DFT results

Task: estimate the SevenNet-l3i5+D3(BJ) (machine-learned potential) result for N2OTi2 (#36).
Answer: enthalpy of formation -1.81 eV atom⁻¹

Task: estimate the WC result for gold nickel phosphide (AuNiP) (#129) (remark: doubtful: it includes the strain energy of another functional's geometry).
Answer: enthalpy of formation -0.11 eV atom⁻¹

Q: What does TPSS give for pre-perovskite O3PbTi (#87) (remark: doubtful: it includes the strain energy of another functional's geometry)?
A: The enthalpy of formation is -2.35 eV atom⁻¹.
When O3PbTi (macedonite, P4mm) is measured, the formation enthalpy is -1198.7 kJ/mol, or -2.4847 eV/atom (298.15 K).

Task: estimate the PET-MAD-S 1.6 (machine-learned potential) result for CsH6I (#166).
Answer: enthalpy of formation 0.72 eV atom⁻¹

Task: estimate the DFT-PBEsol result for ordered Mg0.5Cd0.25Zn0.25Te (#121).
Answer: enthalpy of formation -0.60 eV atom⁻¹

Task: estimate the mBEEF result for AgCuHgGeSe4 (Aem2) (remark: doubtful: it includes the strain energy of another functional's geometry).
Answer: enthalpy of formation -0.18 eV atom⁻¹

Q: What does DFT-PBEsol give for C4Ge4Si6SnTa (#38)?
A: The enthalpy of formation is 0.31 eV atom⁻¹.

Q: What does DFT-HSE06 give for ruthenium iridium silicide (RuIr2Si2) (#164)?
A: The enthalpy of formation is -0.72 eV atom⁻¹.

Task: estimate the DFT-PBEsol result for sodium silver selenide (NaAgSe) (#67).
Answer: enthalpy of formation -0.51 eV atom⁻¹

Q: What does DFT-r2SCAN give for Lu2SSe2 (C2/m) (C2/m order)?
A: The enthalpy of formation is -2.17 eV atom⁻¹.

Task: estimate the PET-OMat-S (machine-learned potential) result for intermetallic Ca2Pd2GaSn3 (#8).
Answer: enthalpy of formation -0.67 eV atom⁻¹

Task: estimate the MS-PBEl result for calcium osmium cobalt carbide (CaOsCoC2) (#119).
Answer: enthalpy of formation 0.19 eV atom⁻¹